Crystal & Case & Functional & Remark & Thermochemical onset at 0 K [eV] \\
\hline
gas-phase DEA channel TaF$_2$(OH) + e⁻ → TaF$_2$⁻ + OH & - & ωB97M-V//ωB97X-D3(BJ) & not checked against measurements; a ground state's spin is unsure & 4.17 \\
neutral loss of C$_2$H$_4$ on electron ionization of gaseous NbF$_5$(C$_2$H$_4$) (products: NbF$_5$⁺ + C$_2$H$_4$ + 2 e⁻) & - & B2GP-PLYP-D3(BJ)//ωB97X-D3(BJ) & not checked against measurements & 13.61 \\
dissociative electron ionisation of an isolated CF$_3$COF molecule giving neutral CF$_2$CFO, F⁺ and 2 outgoing electrons & parent molecule: trifluoroacetyl fluoride & PBE0-D3(BJ)//ωB97X-D3(BJ) & - & 22.14 \\
O-loss channel forming NiH⁻ in DEA to gaseous Ni(O)H & - & PBE0-D3(BJ)//ωB97X-D3(BJ) & not checked against measurements; a ground state's spin is unsure & 2.53 \\
the gas-phase ion-pair formation e⁻ + PbO → Pb⁺ + O⁻ + e⁻ & - & ωB97M-V//ωB97X-D3(BJ) & not checked against measurements; unsure, as CCSD(T) disagrees & 9.32 \\
dissociative electron ionisation of an isolated WSCl molecule giving neutral WS, Cl⁺ and 2 outgoing electrons & - & ωB97M-V//ωB97X-D3(BJ) & not checked against measurements; a ground state's spin is unsure & 17.63 \\
the gas-phase dissociative ionization e⁻ + ZrCl(OMe) → Zr(OMe) + Cl⁺ + 2 e⁻ & - & PBE0-D3(BJ)//ωB97X-D3(BJ) & not checked against measurements; a ground state's spin is unsure & 18.29 \\
the gas-phase dissociative electron attachment e⁻ + ZrClBr → ZrBr + Cl⁻ & - & CCSD(T)//ωB97X-D3(BJ) & not checked against measurements; a ground state's spin is unsure & 1.92 \\
gas-phase dissociative ionization e⁻ + BMeI → BI + CH3⁺ + 2 e⁻ & - & CCSD(T)//ωB97X-D3(BJ) & not checked against measurements & 12.65 \\
the gas-phase dissociative electron attachment e⁻ + SiFClBr2 → SiFClBr⁻ + Br & - & r2SCAN-D4//ωB97X-D3(BJ) & not checked against measurements & 1.22 \\
the gas-phase dissociative electron attachment e⁻ + AlMe(NH3) → Al(NH3) + CH3⁻ & - & r2SCAN-D4//ωB97X-D3(BJ) & not checked against measurements; a structure keeps a stray imaginary mode & 2.86 \\
electron-impact fragmentation of Si(CF$_3$)Cl$_2$ gas into the positive ion SiCl$_2$⁺ and the negative ion CF$_3$⁻ & - & CCSD(T)//ωB97X-D3(BJ) & not checked against measurements & 9.55 \\